DFT results

amorphous O-Hf-Si (16.7 at.% Hf and 16.7 at.% Si, balance O), Si-site Al, mean over sites, Fermi level at the valence band's top, against fcc Al and Si by DFT-r2SCAN (remark: the same calculation in HSE06 failed its lab check; a learned potential made the glass) => formation energy E^f[X^q] at q = 0 1.86 eV, formation energy E^f[X^q] at q = -1 2.39 eV
amorphous Al-O-N (42.9 at.% O and 14.3 at.% N, balance Al), Al-site Ge, mean over sites, Fermi level at the valence band's top, against Ge and fcc Al by DFT-r2SCAN (remark: the same calculation in HSE06 failed its lab check in oxides; a learned potential made the glass) => formation energy E^f[X^q] at q = +1 2.51 eV, formation energy E^f[X^q] at q = 0 5.23 eV, formation energy E^f[X^q] at q = -1 7.06 eV
amorphous Sc2O3, interstitial F, mean over sites, Fermi level at the valence band's top, against F2 molecules by DFT-HSE06 (remark: this method failed its lab check; a learned potential made the glass) => formation energy E^f[X^q] at q = 0 -1.32 eV, formation energy E^f[X^q] at q = -1 -0.36 eV
amorphous O-Si (33.3 at.% Si, balance O), Si-site Au, mean over sites, Fermi level at the valence band's top, against fcc Au and Si by DFT-r2SCAN (remark: the same calculation in HSE06 failed its lab check; a learned potential made the glass) => formation energy E^f[X^q] at q = 0 11.74 eV, formation energy E^f[X^q] at q = -1 13.42 eV, formation energy E^f[X^q] at q = -2 18.20 eV
amorphous O-In (40 at.% In, balance O), In-site Mo, mean over sites, Fermi level at the valence band's top, against bcc Mo and tetragonal In by DFT-r2SCAN (remark: the same calculation in HSE06 failed its lab check; a learned potential made the glass) => formation energy E^f[X^q] at q = +3 -5.17 eV, formation energy E^f[X^q] at q = +2 -3.84 eV
amorphous O-La (40 at.% La, balance O), O-site F, mean over sites, Fermi level at the valence band's top, against F2 molecules and O2 molecules by DFT-HSE06 (remark: this method failed its lab check; a learned potential made the glass) => formation energy E^f[X^q] at q = +1 -3.92 eV
amorphous O-Si-N (36.4 at.% Si and 18.2 at.% N, balance O), Si-site Ti, mean over sites, Fermi level at the valence band's top, against ω-Ti and Si by DFT-r2SCAN (remark: the same calculation in HSE06 failed its lab check in oxides; a learned potential made the glass) => formation energy E^f[X^q] at q = +1 -0.15 eV, formation energy E^f[X^q] at q = 0 -0.46 eV, formation energy E^f[X^q] at q = -1 2.72 eV, formation energy E^f[X^q] at q = -2 6.83 eV
amorphous O-Al-Hf (25 at.% Al and 12.5 at.% Hf, balance O), O-site Cl, mean over sites, Fermi level at the valence band's top, against Cl2 molecules and O2 molecules by DFT-r2SCAN (remark: the same calculation in HSE06 failed its lab check; a learned potential made the glass) => formation energy E^f[X^q] at q = +1 1.24 eV, formation energy E^f[X^q] at q = 0 5.16 eV, formation energy E^f[X^q] at q = -1 8.90 eV
amorphous O-Sn (33.3 at.% Sn, balance O), Sn-site Mo, mean over sites, Fermi level at the valence band's top, against bcc Mo and grey Sn by DFT-r2SCAN (remark: the same calculation in HSE06 failed its lab check; a learned potential made the glass) => formation energy E^f[X^q] at q = +2 -3.98 eV, formation energy E^f[X^q] at q = +1 -2.45 eV, formation energy E^f[X^q] at q = 0 -0.16 eV
amorphous TeO2, interstitial Na, mean over sites, Fermi level at the valence band's top, against bcc Na by DFT-r2SCAN (remark: the same calculation in HSE06 failed its lab check; a learned potential made the glass) => formation energy E^f[X^q] at q = +1 -3.33 eV, formation energy E^f[X^q] at q = 0 -0.81 eV
amorphous O-Hf (33.3 at.% Hf, balance O), O-site P, mean over sites, Fermi level at the valence band's top, against black P and O2 molecules by DFT-r2SCAN (remark: the same calculation in HSE06 failed its lab check; a learned potential made the glass) => formation energy E^f[X^q] at q = +1 4.04 eV, formation energy E^f[X^q] at q = 0 7.26 eV, formation energy E^f[X^q] at q = -1 9.46 eV
amorphous O-In-Ga-Zn (14.3 at.% In, 14.3 at.% Ga and 14.3 at.% Zn, balance O), F in an interstitial position, mean over sites, Fermi level at the valence band's top, against F2 molecules by DFT-r2SCAN (remark: the same calculation in HSE06 failed its lab check; a learned potential made the glass) => formation energy E^f[X^q] at q = 0 -1.22 eV, formation energy E^f[X^q] at q = -1 -0.88 eV
amorphous Zr2Al2O7, W on Zr's site, mean over sites, Fermi level at the valence band's top, against bcc W and ω-Zr by DFT-r2SCAN (remark: the same calculation in HSE06 failed its lab check; a learned potential made the glass) => formation energy E^f[X^q] at q = +2 0.95 eV, formation energy E^f[X^q] at q = +1 3.19 eV, formation energy E^f[X^q] at q = 0 6.09 eV, formation energy E^f[X^q] at q = -1 9.66 eV
amorphous O-La-Si (18.2 at.% La and 18.2 at.% Si, balance O), Cl in an interstitial position, mean over sites, Fermi level at the valence band's top, against Cl2 molecules by DFT-HSE06 (remark: this method failed its lab check; a learned potential made the glass) => formation energy E^f[X^q] at q = +1 -0.65 eV, formation energy E^f[X^q] at q = 0 1.14 eV, formation energy E^f[X^q] at q = -1 2.16 eV
amorphous Hf2Si2O5N2, interstitial Cl, mean over sites, Fermi level at the valence band's top, against Cl2 molecules by DFT-r2SCAN (remark: the same calculation in HSE06 failed its lab check in oxides; a learned potential made the glass) => formation energy E^f[X^q] at q = +1 -0.16 eV, formation energy E^f[X^q] at q = 0 0.45 eV, formation energy E^f[X^q] at q = -1 1.07 eV
amorphous Nb2O5, Cl on O's site, mean over sites, Fermi level at the valence band's top, against Cl2 molecules and O2 molecules by DFT-r2SCAN (remark: the same calculation in HSE06 failed its lab check; a learned potential made the glass) => formation energy E^f[X^q] at q = +1 -0.23 eV, formation energy E^f[X^q] at q = 0 2.71 eV, formation energy E^f[X^q] at q = -1 5.79 eV
amorphous O-Ge (33.3 at.% Ge, balance O), Na in an interstitial position, mean over sites, Fermi level at the valence band's top, against bcc Na by DFT-r2SCAN (remark: the same calculation in HSE06 failed its lab check; a learned potential made the glass; only 1 of 6 sites gave a value) => formation energy E^f[X^q] at q = 0 -1.26 eV
amorphous O-Ti (33.3 at.% Ti, balance O), Cu in an interstitial position, mean over sites, Fermi level at the valence band's top, against fcc Cu by DFT-r2SCAN (remark: the same calculation in HSE06 failed its lab check; a learned potential made the glass) => formation energy E^f[X^q] at q = +3 -3.98 eV, formation energy E^f[X^q] at q = +2 -3.35 eV, formation energy E^f[X^q] at q = +1 -1.67 eV, formation energy E^f[X^q] at q = 0 1.16 eV, formation energy E^f[X^q] at q = -1 4.13 eV
amorphous O-W (25 at.% W, balance O), O-site H, mean over sites, Fermi level at the valence band's top, against H2 molecules and O2 molecules by DFT-HSE06 (remark: this method failed its lab check; a learned potential made the glass) => formation energy E^f[X^q] at q = +1 0.36 eV, formation energy E^f[X^q] at q = 0 3.80 eV
amorphous O-Zr (33.3 at.% Zr, balance O), Co in an interstitial position, mean over sites, Fermi level at the valence band's top, against fcc Co by DFT-r2SCAN (remark: the same calculation in HSE06 failed its lab check; a learned potential made the glass) => formation energy E^f[X^q] at q = +4 -4.50 eV, formation energy E^f[X^q] at q = +3 -4.15 eV, formation energy E^f[X^q] at q = +2 -3.21 eV, formation energy E^f[X^q] at q = +1 -0.86 eV, formation energy E^f[X^q] at q = 0 2.44 eV
amorphous Al-N (50 at.% N, balance Al), Cl in an interstitial position, mean over sites, Fermi level at the valence band's top, against Cl2 molecules by DFT-HSE06 (remark: this method failed its lab check in oxides; a learned potential made the glass) => formation energy E^f[X^q] at q = +1 0.82 eV, formation energy E^f[X^q] at q = 0 1.95 eV, formation energy E^f[X^q] at q = -1 3.12 eV
amorphous Si3N4, Tl on Si's site, mean over sites, Fermi level at the valence band's top, against hcp Tl and Si by DFT-r2SCAN (remark: the same calculation in HSE06 failed its lab check in oxides; a learned potential made the glass) => formation energy E^f[X^q] at q = 0 6.82 eV, formation energy E^f[X^q] at q = -1 7.05 eV, formation energy E^f[X^q] at q = -2 9.55 eV, formation energy E^f[X^q] at q = -3 11.77 eV
amorphous O-Ta (28.6 at.% Ta, balance O), Br in an interstitial position, mean over sites, Fermi level at the valence band's top, against solid Br2 by DFT-r2SCAN (remark: the same calculation in HSE06 failed its lab check; a learned potential made the glass) => formation energy E^f[X^q] at q = +1 -0.26 eV, formation energy E^f[X^q] at q = 0 1.64 eV, formation energy E^f[X^q] at q = -1 2.84 eV
amorphous La2Hf2O7, Y on La's site, mean over sites, Fermi level at the valence band's top, against hcp Y and double hcp La by DFT-r2SCAN (remark: the same calculation in HSE06 failed its lab check; a learned potential made the glass) => formation energy E^f[X^q] at q = +1 -0.26 eV, formation energy E^f[X^q] at q = 0 -0.11 eV, formation energy E^f[X^q] at q = -1 3.80 eV